Within transition-state theory on r2SCAN+rVV10, the reaction O-H* + HfCpCl3 → O-HfCl3* + CpH (HfCpCl3 = trichloro(cyclopentadienyl)hafnium) at a full inhibitor layer of (dimethylamino)trimethylsilane (bound by SiMe3(NMe2) + H* → SiC3H9* + C2H7N; 2.8 per nm²) on a-SiO2 with a surface OH coverage of 4.1 per nm² (1.45 nm² cell, gas at 10 Pa) (remark: not checked against measurements; a higher saddle may lie on the way; one patch of a glass that a learned potential made; the slab has a lower form; with estimated vibrations) is found to have a log10(A / s⁻¹) for the reaction from the adsorbed state at 250 °C of 11.4 and a log10(k/s⁻¹) from the adsorbed state at 250 °C of -15.2. The reaction [C6H17N2Si]* + Hf(OtBu)4 → OtBu* + [C6H17N2Si]Hf(OtBu)3* (Hf(OtBu)4 = tetrakis(tert-butoxo)hafnium) at a full inhibitor layer of bis(dimethylamino)dimethylsilane (bound by SiMe2(NMe2)2 → SiC6H17N2* + ½ H2; 1.9 per nm²), less one molecule per cell, on bare ruthenium(0001) (1.57 nm² cell, gas at 10 Pa) was studied in transition-state theory on r2SCAN+rVV10 (remark: not checked against measurements; from a constrained structure, not a true saddle; with estimated vibrations), where its log10(A / s⁻¹) for the reaction from the adsorbed state at 250 °C equals 11.8 and its log10(k/s⁻¹) from the adsorbed state at 250 °C equals -16.5. Within transition-state theory on r2SCAN+rVV10, the reaction Mo(NtBu)2(NMe2)2 → Mo(NtBu)(NMe2)2* + NtBu* (Mo(NtBu)2(NMe2)2 = bis(tert-butylimido)bis(dimethylamido)molybdenum) on bare tungsten(110) (1.48 nm² cell, gas at 10 Pa) (remark: this method missed its lab check on sticking probabilities; other bonds change too; the saddle covers only part of the step; with estimated vibrations) is found to have a log10(A / s⁻¹) for the reaction from the adsorbed state at 250 °C of 14.0 and a log10(k/s⁻¹) from the adsorbed state at 250 °C of 10.3.